Simulation summary

## CCCHCHCHCHCHCO on the (111) surface of copper
rev-vdW-DF2 results
d(C_ads–Cu_surf), shortest: 1.90 Å
d(O_ads–Cu_surf), shortest: 2.06 Å
maximum C-C bond length within the adsorbate: 1.44 Å
d_C–O of the adsorbed species: 1.27 Å